Calculated properties

Task: estimate the DFT-PBEsol result for PdO2F (C2221) (under biaxial strain of -1.5% in the (010) plane).
Answer: density of states within about 0.2 eV of the Fermi level 0.476 states/eV per atom, energy relative to the unstrained cell 2.405 meV/atom and mean in-plane stress, positive in tension -2.354 GPa

Q: What does DFT-r2SCAN give for Mn4N (Pm-3m) (-0.8% uniaxial strain along [111])?
A: The density of states within about 0.2 eV of the Fermi level is 0.851 states/eV per atom, the spin polarisation near the Fermi level is -62.16 % and the largest spin moment on one atom is 3.966 μB.
Experimentally, unstrained Mn4N (Pm-3m) has an ordered moment of 0.9 μB (for Mn, face-centre site).

Q: What does DFT-PBEsol give for L12 NbCo3 (Pm-3m)?
A: The density of states within about 0.2 eV of the Fermi level is 0.937 states/eV per atom and the mean Fermi velocity is 2.697 10⁵ m/s.

Q: What does SG4 give for BaAuSn (P-6m2)?
A: The density of states within about 0.2 eV of the Fermi level is 0.458 states/eV per atom and the mean Fermi velocity is 5.061 10⁵ m/s.

Q: What does DFT-r2SCAN give for Fe4Co4N (I4/mmm) (applied [110]–[001] shear of +2.4%)?
A: The density of states within about 0.2 eV of the Fermi level is 0.480 states/eV per atom, the spin polarisation near the Fermi level is -39.31 % and the largest spin moment on one atom is 2.843 μB.

Q: What does BLYP give for RuIr (Pmma)?
A: The density of states within about 0.2 eV of the Fermi level is 0.951 states/eV per atom and the mean Fermi velocity is 4.918 10⁵ m/s.

Q: What does DFT (LDA) give for Mg2Y6N (Fm-3m) (under biaxial strain of -1.6% in the (001) plane)?
A: The density of states within about 0.2 eV of the Fermi level is 1.244 states/eV per atom.

Q: What does mBEEF give for PdAgGa2 (P4/mmm) (in the unit cell of PdCuGa2)?
A: The density of states within about 0.2 eV of the Fermi level is 0.238 states/eV per atom and the mean Fermi velocity is 10.35 10⁵ m/s.

Task: estimate the DFT-PBEsol result for Nb3Cr2Mo4 (P-3m1) (in the unit cell of Nb3W2Mo4) (remark: doubtful).
Answer: density of states within about 0.2 eV of the Fermi level 0.664 states/eV per atom

Q: What does optB88-vdW give for RuIrCuZn (F-43m) (remark: doubtful: the average over energy may be far from the value at the Fermi level itself, and can even change the other way)?
A: The density of states within about 0.2 eV of the Fermi level is 0.926 states/eV per atom.

Task: estimate the DFT-r2SCAN result for Ti5Cd2 (C2/m).
Answer: density of states within about 0.2 eV of the Fermi level 1.244 states/eV per atom

Q: What does DFT-PBEsol give for Ta2NbIr3Al3 (Amm2)?
A: The density of states within about 0.2 eV of the Fermi level is 0.417 states/eV per atom.

Task: estimate the optPBE-vdW result for Y2Fe2In (Cmmm) (+1.6% biaxial strain in the (010) plane, other dimensions held).
Answer: density of states within about 0.2 eV of the Fermi level 0.980 states/eV per atom, energy relative to the unstrained cell 5.905 meV/atom and mean in-plane stress, positive in tension 2.816 GPa

Q: What does DFT-r2SCAN give for A15 tungsten (under uniaxial strain of -1% in the [110] direction) (remark: doubtful)?
A: The density of states within about 0.2 eV of the Fermi level is 0.325 states/eV per atom.

Q: What does TASK give for Ca2CrO4 (I4/mmm)?
A: The density of states within about 0.2 eV of the Fermi level is 0.346 states/eV per atom, the spin polarisation near the Fermi level is 100 % and the largest spin moment on one atom is 2.121 μB.

Task: estimate the DFT-PBEsol result for Mg5PdIn (P4/mmm).
Answer: density of states within about 0.2 eV of the Fermi level 0.350 states/eV per atom